DFT results

HSEsol gives AgMg₂AlS₄ (space group Pmn2₁) a formation energy of -1.2 eV per atom.

r2SCAN gives perovskite-type GdRh₃B a bulk modulus of 192 GPa.

r2SCAN predicts that KNaFeO(PO₄) (space group P2₁/m) has a density of 2.65 g/cm³, an energy above competing phases of 19 meV/atom and a cohesive energy of 4.90 eV/atom.

r²SCAN+U+rVV10 gives BiMnO₃ (space group Cc) a density of 8.47 g/cm³, an energy above competing phases of 8 meV/atom and a states at Fermi level of 0.08 per eV per atom. As measured, BiMnO3 (perovskite) has a density of 8.43 g/cm³ (from unit-cell volume).

PBE predicts that Cs₃PO₄ (space group P2₁/m) has a formation energy of -2.1 eV per atom. Experimentally, Cs3PO4 (Pnma) has a formation enthalpy of -1909 kJ/mol (298 K).

r²SCAN+rVV10 gives K₂CaFeO₄ (space group I4̄) a density of 3.08 g/cm³ and a cohesive energy of 4.57 eV/atom.

r²SCAN+U gives Rb₃MnO₄ (space group P2₁/m) a formation energy of -1.8 eV per atom.

r2SCAN gives AgBe₃AlO₅ (space group R3m) a magnetic moment of 0.0 μB per atom.

r2SCAN predicts that Ca₂Fe₂RuO₈ (space group C2) (remark: the magnetic order is undecided) has a largest atomic moment of 3.73 μB and a magnetisation of 0.15 T.

HSEsol gives Cs₂MgTeS (space group Ima2) a computed band gap of 3.2 eV.

r2SCAN predicts that V₃CP (space group Cmcm) has a bulk modulus of 238 GPa.

HSE06 predicts that MgAl₂SiAs₄ (space group Pmn2₁) has a computed band gap of 2.1 eV.